Computed values

Au2CuSn3 (No. 167); DFT (PBEsol); bulk modulus: 91 GPa
Rb2PtC6N6 (P-31m); DFT (r2SCAN); bulk modulus: 15 GPa
Mn4VW (No. 164), in the NbWMn4 lattice; DFT (r2SCAN); bulk modulus: 232 GPa
Mg3CdPbSeTe4 (Cm); DFT (PBEsol); bulk modulus: 36 GPa
AlLa2Si2 (No. 71); DFT (r2SCAN); bulk modulus: 73 GPa
Ge4IrRu3 (No. 146); PET-OMat-S (machine-learned potential); bulk modulus: 160 GPa
S3Y8 (No. 166); SevenNet-0 (machine-learned potential); bulk modulus: 56 GPa
CMo (No. 194); PET-OMat-S (machine-learned potential); bulk modulus: 336 GPa
Al5MoRh4 (P4/mmm); PET-OMat-S (machine-learned potential); bulk modulus: 183 GPa
Mg4SSn2Te5 (No. 156); MACE-MPA-0 (machine-learned potential); bulk modulus: 42 GPa
Sc2TiIn (P4/mmm), on the lattice of Sc2ZrIn; hybrid DFT (HSE06); bulk modulus: 58 GPa
Br6HfLi2 (No. 162); MACE-MPA-0+D3(BJ) (machine-learned potential); bulk modulus: 18 GPa
CLaOs2Zn2 (No. 123); DFT (PBEsol); bulk modulus: 182 GPa
Br5Cs2Sc (No. 123), in the Cs2ScCl5 lattice; PET-OMAD-S (machine-learned potential); bulk modulus: 23 GPa
InSr (No. 194); HSE12s; bulk modulus: 21 GPa
BiCs2O4Sb (No. 5); MACE-MPA-0+D3(BJ) (machine-learned potential) (remark: doubtful: it relaxed to a cell whose proportions differ from the given one's by over 8%); bulk modulus: 25 GPa
NbRb2S4V (No. 187); DFT (r2SCAN); bulk modulus: 73 GPa
Mg2CoAl (P63/mmc), on the lattice of Mg2PtAl; hybrid DFT (HSE06); bulk modulus: 55 GPa
AuBiSr (No. 187); hybrid DFT (HSE06); bulk modulus: 45 GPa
CoCuLa2Mg (No. 123); MACE-MPA-0 (machine-learned potential); bulk modulus: 38 GPa
MoO6Sc2 (No. 121); PET-OMAD-S (machine-learned potential); bulk modulus: 153 GPa
LaNi2Ru3 (No. 191); DFT (r2SCAN); bulk modulus: 189 GPa
bct Sn (I4/mmm); DFT (PBEsol); bulk modulus: 56 GPa [experiment: bulk modulus = 56.65 GPa (body-centered tetragonal, high-pressure phase, extrapolated to zero pressure, diamond anvil XRD)]
C4TaV2W (No. 12), in the ZrWV2C4 lattice; PET-OMat-S (machine-learned potential); bulk modulus: 253 GPa